WMo₃Ag₂Pt₂ (#25) by rSCAN → calculated band gap 0.0 eV
HfZr₂SiO₈ (#82), at 10 GPa by PET-OMAD-S (machine-learned potential) → average volume per atom 10 Å^3/atom
HfReS₂Se₂ (#156), +1.5% biaxial strain in the (0001) plane by PBE+D3(BJ) → DOS near EF (about ±0.2 eV) 0.515 states/eV per atom, strain energy 5.754 meV atom⁻¹, mean in-plane normal stress in the tension-positive convention 3.100 GPa
ScYO₃ (#194) by PET-OMat-S+D3(BJ) (machine-learned potential) → average volume per atom 14 Å^3/atom
Ta₃SbO₁₀ (#99) by DFT (LDA) → calculated minimum vertical band gap 1.558 eV
HfW₂VSi₄ (#6) by DFT-r2SCAN → total magnetic moment per atom 0.1 Bohr magnetons per atom
WO₃ (#113) by MACE-MPA-0 (machine-learned potential) → energy relative to the P4/ncc phase 0.060 meV atom⁻¹
W3MoS4Te4 (P3m1), -2% biaxial strain in the (0001) plane by rev-vdW-DF2 (remark: doubtful: the gap is so narrow that the bands may be crossed or inverted) → calculated minimum vertical band gap 0.405 eV
MoSeTe, nanosheet by HSE03 (remark: doubtful: the step to a band edge, which was taken from another method's bands, may not hold here) → E_vac − E_CBM 4.0 eV
ScGaO₃ (#161), -2% uniaxial strain along [0001] by PET-OMat-S (machine-learned potential) → average volume per atom 11 Å^3/atom
CuPt-type PtAg by PET-OMat-S (machine-learned potential) → formation energy -0.1 eV/atom
HfZrSn₂Se₈, nanosheet, -2.4% uniaxial strain in its plane, at right angles to a shortest lattice vector by DFT-PBEsol → strain energy 3.707 meV atom⁻¹, uniaxial stress (tension positive) -1.041 N/m
ordered PtSi₀.₅Ge₀.₅ (#26), +0.75% uniaxial strain along [100] by TPSS → DOS near EF (about ±0.2 eV) 0.243 states/eV per atom
L12 Pt₃Cd by DFT-r2SCAN (remark: doubtful) → avg. Fermi velocity vF 4.154 10⁵ m/s
TiNbSi₂ (#71), -3.6% uniaxial strain along [010] by DFT-PBEsol (remark: without LO-TO splitting) → highest Γ-point phonon frequency 382 cm^-1
Sc₂SeTe₂, nanosheet, +3% uniaxial strain in its plane, at right angles to a shortest lattice vector by DFT-PBE → mean NN distance 2.798 Å, thickness between the outermost atoms 6.624 Å, minimum first-shell distance around Se 2.645 Å, maximum distance from Se to its first-shell neighbors 2.666 Å, in-plane lateral strain -0.655 %